DFT results

Q: What does r2SCAN give for V_O–H complex near the a-HfO₂/a-In₃GaZn₂O₈ interface (5.1 Å into the a-HfO₂ from interface 1) (remark: one site in one model; the defect moves or rebonds away from this site; a lower structure may be missing; the passivant doesn't stay bonded at the defect; not checked against measurements)?
A: The binding energy (positive if bound) relative to interstitial H 5.6 Å into the amorphous HfO2 (Fermi level at the VBM of amorphous In3GaZn2O8) is 0.11 eV, the binding energy (positive if bound) relative to interstitial H 5.6 Å into the amorphous HfO2 (Fermi level at mid-gap of amorphous In3GaZn2O8) is 0.11 eV and the binding energy (positive if bound) relative to interstitial H 5.6 Å into the amorphous HfO2 (Fermi level at the CBM of amorphous In3GaZn2O8) is 0.11 eV.

Q: What does HSE06 give for V_O–H complex near the a-HfO₂/a-InGaZnO₄ interface (5.7 Å into the a-HfO₂ from interface 1) (remark: one site in one model; a lower structure may be missing; the passivant doesn't stay bonded at the defect; binding against interstitial H probably comes from the glass's unlike sites, not an attraction; includes a wider rearrangement of the stack; not checked against measurements)?
A: The binding energy (positive if bound) relative to interstitial H 5.6 Å into the amorphous HfO2 (Fermi level at mid-gap of amorphous InGaZnO4) is 0.31 eV.